Within r²SCAN+rVV10, Al$_2$Ca$_3$O$_6$ in I4/mmm, tetragonal is found to have a formation energy per atom of -3.31 eV per atom. In experiments on Al2Ca3O6 (Pa-3), the formation enthalpy is -3561 kJ/mol (298 K).
Within DFT-r2SCAN, TlZnLa in P6$_3$/mmc, hexagonal is found to have a net magnetization of 0.00 μB/atom.
The (22-1) surface of Zn3TeSe2 in Cc was studied in r²SCAN+rVV10, where its surface energy per unit area equals 0.63 J m-2.
Within DFT-r2SCAN, GaY$_4$N$_3$ in P6$_3$/mmc, hexagonal is found to have a volumetric mass density of 5.64 g/cm³, an energy relative to competing phases of 83 meV per atom, a crystal binding energy relative to isolated atoms of 5.79 eV per atom and a density of states at the Fermi level of 0.22 per eV per atom.
Within DFT-r2SCAN, the (10-14) surface of LaZnGe in P63/mmc is found to have a workfunction of 3.43 eV.
Within DFT-HSE06, GaZnON in Pca2$_1$, orthorhombic is found to have a calculated band-gap energy of 2.71 eV.
Within the study of adsorption in HSE06 (starting from r²SCAN+rVV10's structures), Al$_2$MgSiN$_4$(010) in Pmn2$_1$, orthorhombic (slab: large) is found to have an E$_{ads}$ of CO (HSE06) of -0.86 eV.
Within r²SCAN+rVV10, TaYC$_2$ in R$\bar{3}$m, rhombohedral is found to have a formation energy per atom of -0.66 eV per atom.
ScBr in R$\bar{3}$m, rhombohedral was studied in r²SCAN+rVV10, where its volumetric mass density equals 4.03 g/cm³, its energy relative to competing phases equals 23 meV per atom, its crystal binding energy relative to isolated atoms equals 4.18 eV per atom and its density of states at the Fermi level equals 0.55 per eV per atom.
Within r²SCAN+rVV10, WB$_{26}$N$_{27}$ in Cm, monoclinic is found to have a volumetric mass density of 2.89 g/cm³, an energy relative to competing phases of 106 meV per atom and a crystal binding energy relative to isolated atoms of 6.86 eV per atom.
NaGeTaO$_5$ in C2/c, monoclinic was studied in DFT-HSE06, where its calculated minimum direct band gap equals 5.13 eV and its calculated fundamental gap including spin–orbit effects equals 5.11 eV.
The H interstitial (H$_\text{i}$) in Ga$_2$Ti$_3$N in P4$_1$32, cubic was studied in DFT-r2SCAN, where its H–host binding energy for a single guest atom equals 0.03 eV, its V(host + one H atom) − V(host) equals 2.5 Å3 and its total magnetic moment of the cell with one extra H atom relative to the pristine cell equals 0.00 μ_B.
Within DFT-r2SCAN, a dilute Ag solute in FeGe in C2/m, monoclinic is found to have a silver heat of solution of 0.81 eV, a ΔH$_{sol}$(Ag) at saturation of 0.81 eV and a V(cell with one Ag solute) − V(pristine cell) of 4.2 Å3.
BiBa$_3$As$_4$(010) in Immm, orthorhombic was studied in r²SCAN+rVV10 (remark: perhaps lowered by a distortion), where its surface energy per unit area equals 0.55 J m-2.
Within r²SCAN+rVV10, RaBa(O2)2 in Cmmm is found to have a volume of 17.1 Å3/atom.
Zn$_2$OTe in I$\bar{4}$2d, tetragonal was studied in DFT-HSE06, where its calculated band-gap energy equals 1.02 eV.
Ru$_7$Zr$_4$Ge$_6$ in Im$\bar{3}$m, cubic was studied in DFT-HSE06, where its calculated band-gap energy equals 0.29 eV.
A neutral vacant Sn site (Va$_\text{Sn}$) in Rb$_2$Sn$_2$NH$_3$ in P2$_1$/c, monoclinic was studied in r²SCAN+rVV10, where its total magnetic moment change ΔM upon vacancy formation equals 0.00 μ_B.
The (102) surface of Ba2MnGe2O7 in P-421m was studied in DFT-r2SCAN, where its surface energy per unit area equals 0.90 J m-2.
Within DFT-r2SCAN, GaRh$_3$Sc$_2$ in R$\bar{3}$m, rhombohedral is found to have a volume of 16.2 Å3/atom.
Within r²SCAN+rVV10, AlSiSe$_3$(0001) in P$\bar{3}$1m, trigonal is found to have an ionization energy of 6.18 eV.
FeCu$_7$Lu$_{24}$O$_{48}$ in P$\bar{1}$, triclinic was studied in r²SCAN+U (remark: the magnetic order is undecided), where its largest atom-resolved magnetic moment equals 2.60 μ_B, its saturation magnetization equals 0.04 T and its FM stabilisation energy against the most favourable competing order equals 0.0 meV per magnetic atom.
Within DFT-r2SCAN, Pd$_3$LaO$_4$ in Pm$\bar{3}$n, cubic is found to have a volumetric mass density of 8.38 g/cm³, an energy relative to competing phases of 31 meV per atom, a crystal binding energy relative to isolated atoms of 4.98 eV per atom and a density of states at the Fermi level of 0.39 per eV per atom.
Within DFT-HSE06, Zn2As2O7 in C2/c is found to have a calculated minimum direct band gap of 4.18 eV.